Calculated properties

Task: estimate the r²SCAN+D3(BJ) result for C<sub>5</sub>H<sub>10</sub>N<sub>10</sub>O<sub>2</sub> [P-1, no. 2] (at a pressure of 1 GPa) (remark: doubtful).
Answer: electron band mass 5.30 m_e

Task: estimate the rSCAN result for CdSe (cadmium selenide) [P6<sub>3</sub>/mmc, no. 194] (optimized from the NiAs prototype) (remark: doubtful: it includes the strain energy of another functional's geometry).
Answer: formation energy from the elements -0.61 eV atom⁻¹
When CdSe (α, P63mc) is measured, the formation enthalpy is -143.8 kJ/mol (298.15 K, second law evaluation, transpiration vapour pressure).

Task: estimate the GGA-PBEsol result for Ba2PbTeO6 [C2/m] (remark: doubtful).
Answer: electron band mass 0.42 m_e

Q: What does HISS give for the Pt-Ni-Zn compound Pt<sub>2</sub>NiZn [I4/mmm, no. 139] (AFM stacking of FM (110) layers)?
A: The net magnetic moment μ is 0.00 μ_B/atom.

Task: estimate the EAM (force field) result for TiW2Mo4Al [R3m] (R3m order with 50% unlike pairs).
Answer: energy difference ΔE with respect to the R-3m arrangement having 100% dissimilar-atom pairs -63.75 meV per atom

Q: What does PBEsol+U give for delafossite ScCuO2 [R-3m] (+1.5% biaxial strain in the (0001) plane)?
A: The E<sub>strain</sub> is 3.716 meV per atom and the direction-averaged in-plane stress σ<sub>ip</sub> (positive for tension) is 3.361 GPa.

Task: estimate the HSE06 hybrid DFT result for SrAg<sub>6</sub>Si<sub>2</sub> (strontium silver silicide) [P4/mmm, no. 123] (in the unit cell of CaAg<sub>6</sub>Si<sub>2</sub>).
Answer: density of states within about 0.2 eV of the Fermi energy 0.245 states/eV per atom, c<sub>11</sub> 136.7 GPa, c<sub>13</sub> 76.45 GPa and c<sub>44</sub> 53.51 GPa

Task: estimate the GGA-PBEsol result for SrPdAs (strontium palladium arsenide) [P-6m2, no. 187].
Answer: frequency of the lowest Γ-point optical mode (negative values denote imaginary frequencies) 104.2 cm^-1